Simulation summary

* cleavage of the SiHF-Si backbond by OH⁻ in water on an edge of the H-capped Si10 cage model of Si(100), associative attack at 1 molar etchant, with 3 more water molecules included explicitly: ωB97M-V/SMD//B3LYP-D4 (remark: this method missed its lab check; the change with temperature is unreliable; rough, as its top isn't a saddle) Gibbs energy barrier at 80 °C (largest rise from the reactants or any minimum reached first) 48.2 kJ/mol, log10 of the Eyring rate per bond in s⁻¹ (80 °C, 1 mol/L of etchant) 5.7
* ZB InP, H_P defect, charge state +2, off-center H, free-carrier scattering neglected, defect concentration 1×10²⁰ cm⁻³: HSE06 (partly with r²SCAN force constants) + T-matrix and Boltzmann transport (remark: the same calculation in r2SCAN missed its lab check on dopants that give free carriers; the defect's scattering is probably a little low) mean phonon-defect scattering rate (0.5 THz) 0.29 ns⁻¹, mean phonon-defect scattering rate (1 THz) 9.4 ns⁻¹, mean phonon-defect scattering rate (1.5 THz) 89 ns⁻¹, mean phonon-defect scattering rate (2 THz) 76 ns⁻¹, mean phonon-defect scattering rate (3 THz) 77 ns⁻¹
* amorphous Al2O3 with 7.2 OH per nm², MoO2Cl2 adsorbed on a full inhibitor layer of benzenethiol (bound by PhSH + OH* → C6H5S* + H2O; 2.7 per nm²), less one molecule per cell,, 1.11 nm² cell, gas at 10 Pa: transition-state theory on r²SCAN+rVV10 (remark: not checked against measurements; one patch of a glass that a learned potential made; the slab has a lower form; with estimated vibrations) log10 of the equilibrium fractional coverage by the intact molecule, ignoring reactions (400 °C) -4.2
* SiO2 (amorphous, 4.1 surface F per nm²), reaction RuO4 → RuO4 (which only trades O with the surface, and is left with no bond to it), A = 1.45 nm² per cell: r²SCAN+rVV10 (remark: a product has no bond to the surface, and might desorb; one patch of a glass that a learned potential made; other bonds change too; the slab has a lower form) length of the new Ru-O bond in the product 1.68 Å, length of the new O-Si bond in the product 1.62 Å
* F on O's site in amorphous InGaZnO4 (cooled at 3 K/ps), at an O site originally bonded to Zn at 1.97 Å, In at 2.10 Å, In at 2.27 Å, In at 2.45 Å, Fermi level at the conduction band minimum, against ½F2 and ½O2: DD-PBE0 (remark: a learned potential made the glass; not checked against measurements; one site in one model; includes a lasting rearrangement of the glass) formation energy (charge -1) -0.67 eV
* zincblende Ge0.5Si0.5 [F-43m], Y_Si defect: DD-RSH-CAM (remark: not converged with the cell's size; a charge may not be stable; this method missed its lab check) transition level above valence band (+1/0) 0.23 eV, transition level below conduction band (+1/0) 0.78 eV, transition level above valence band (0/-1) 0.31 eV, transition level below conduction band (0/-1) 0.69 eV
* monoclinic ZrO2, Os_Zr defect, N↑ − N↓ equivalent to 1 μB at q = +3 and 2 μB at q = +2: HISS (remark: the host also self-traps holes; such values missed their lab check) vertical photoionization energy (hole release from charge +3) 1.83 eV
* the aqueous cleavage of the Si-O bond of Si(OH)3-OSi(OH)3 (a cluster model of SiO2) by H3PO4 with H3O⁺, 3 further explicit waters, etchant at 1 mol/L, its parts already together, an alternative to the lowest path found, associative path: ωB97M-V/C-PCM//B3LYP-D4 (remark: this method missed its lab check) Gibbs energy barrier at 25 °C (largest rise from the reactants or any minimum reached first) 65.2 kJ/mol
* Si(100)-(2×1), with one H on each dimer atom, reaction Si-H* + HfBr4 → Si-HfBr3* + HBr (ligand exchange on a hydrogen-ended surface), 1.18 nm² cell: rev-vdW-DF2//r²SCAN+rVV10 (remark: not checked against measurements) adsorption energy before reaction (negative if bound) -0.43 eV, reaction energy (from the separated reactants to the separated products) 1.32 eV, reaction energy (from the separated reactants to the adsorbed products, before desorption) 1.00 eV, desorption energy of the gaseous product 0.32 eV
* an O vacancy with added N near the interface of amorphous Al2O3 on amorphous InGa3Zn2O8, 2.6 Å into the amorphous InGa3Zn2O8 from interface 1: HISS (remark: one site in one model; shallow levels aren't counted; includes a wider rearrangement of the stack) stable charge with the Fermi level at the VBM of amorphous InGa3Zn2O8 2 e, stable charge with the Fermi level at the CBM of amorphous InGa3Zn2O8 -1 e
* cubic rocksalt (B1) AlN with magnesium and tantalum substituting 25% and 12.5% of the cations, respectively, stress-free, Al30Mg12Ta6N48 SQS supercell, one configuration: GGA-PBEsol (remark: not checked against measurements) lattice constant a 4.176 Å
* MoOF3 on Mo(110): optB88-vdW//rev-vdW-DF2 (remark: the same calculation in rev-vdW-DF2 missed its lab check) adsorption energy (negative if bound) -4.27 eV, formation energy (against Mo(s), HF(g), H2O(g) and H2(g)) -4.57 eV
* In2O3 in the amorphous phase, O atom (neighbours In at 2.04 Å (which has 5 O), In at 2.06 Å (6 O), In at 2.09 Å (5 O)), pristine, quenched model 2: r²SCAN ΔSCF (remark: not checked against measurements; a learned potential made the glass) core-level O 1s binding-energy shift (relative to its element's mean in the defect-free film) -0.24 eV
* two-atom system of uncharged Sc and Rb in free space, collision treated classically, repulsive wall only, lowest state found, as a function of relative translational energy: scalar-relativistic ωB97M-V (remark: not checked against measurements) momentum-transfer cross section (at 100 eV) 4.39 Å², momentum-transfer cross section (at 300 eV) 2.55 Å², momentum-transfer cross section (at 1000 eV) 1.26 Å², momentum-transfer cross section (at 3000 eV) 0.606 Å²
* aqueous-phase oxidation of Ge(GeH3)2(OH)-SiH3 (a cluster representing SiGe) at the Ge-Si bond by the HO2⁻ ion, 3 additional explicit water molecules, 1 M etchant, stepwise oxidation: ωB97M-V/C-PCM//B3LYP-D4 (remark: this method missed its lab check; no saddle was found, so a constrained structure stands in for it) Gibbs energy of the second transition state relative to the separated reactants (Ge-Si breaks, 25 °C) -6.4 kJ/mol
* bare W(110), reaction [CH3O3S]* + HfCl4 → Cl* + [CH3O3S]HfCl3* at a full inhibitor layer of methanesulfonic acid (bound by MeSO3H → CH3SO3* + ½ H2; 6.1 per nm²), less one molecule per cell,, 1.48 nm² cell: r²SCAN+rVV10 (remark: not checked against measurements) reaction energy (from the separated reactants to the adsorbed products) -0.61 eV
* bare TiN(100), Si atom (in Cl2HSi; bonded to H and 2 Cl, and to Ti of the surface) of reacted SiHCl3 (split into Cl2HSi (on Ti) and Cl (on Ti)), coverage 0.86 per nm²: r²SCAN ΔSCF on r²SCAN+rVV10 geometries (remark: its lab check passed, but had no case like this; other products may be lower) core-level Si 2p3/2 binding energy (from the Fermi level, calibrated to one measured line) 101.20 eV
* wurtzite AlN with 8.33% La on the cation sublattice, the La atoms filling neighboring basal planes in turn, σ = 0, Al44La4N48 supercell: r²SCAN+rVV10 longitudinal sound speed along c at open circuit 9.66 km/s
* the gas-phase dissociative electron attachment e⁻ + ReO(NMe2) → ReO⁻ + NMe2: r²SCAN-D4//ωB97X-D3(BJ) (remark: not checked against measurements) thermochemical threshold energy at 0 K 2.50 eV
* CH3C(CH3)OH on Ni(111): r²SCAN+rVV10//rev-vdW-DF2 (remark: the same calculation in rev-vdW-DF2 missed its lab check) formation energy (against CH4(g), H2O(g) and H2(g)) 2.22 eV
* fcc Rh, Nb_Rh defect: GGA-PBEsol (remark: this method missed its lab check) change in formation energy at a hydrostatic volume change of -1.5% 95 meV, change in formation energy at a hydrostatic volume change of +1.5% -92 meV, change in formation energy at -2% biaxial strain in the (111) plane 193 meV, change in formation energy at +2% biaxial strain in the (111) plane -174 meV, change in formation energy at -1% strain under uniaxial stress along [100] 23 meV, change in formation energy at +1% strain under uniaxial stress along [100] -25 meV
* the first transition state in the aqueous cleavage of the Si-C bond of Si(OH)3-C≡CH (a cluster model of a low-k film, as made or after a plasma) by HF2⁻, 3 further explicit waters, etchant at 1 mol/L, associative path; at this point: Si-F forms: ωB97M-V/SMD//B3LYP-D4 Si-C Wiberg bond order (bond to the leaving group) 0.73, intrinsic atomic orbital charge on the central Si 1.80 e, intrinsic atomic orbital charge on the leaving C -0.46 e, Si-F Wiberg bond order (forming bond) 0.17
* elementary step MoO(OH)Cl2* + * → MoO2Cl2* + H* on Mo5Si3(110) with Si termination: harmonic transition-state theory on RPBE//rev-vdW-DF2 (remark: a lower path, on which other bonds change too, may exist; the barrier may be far too high, as the path may not begin at the reactant's lowest pose) log10 of the backward rate constant in s⁻¹ (300 °C, per site at unit coverages) 4.1
* dissociative ionization of gaseous C2H5Br by electron impact to give CH2Br + CH3⁺ + 2 e⁻, parent molecule: bromoethane: ωB97M-V//ωB97X-D3(BJ) thermochemical threshold energy at 0 K 13.57 eV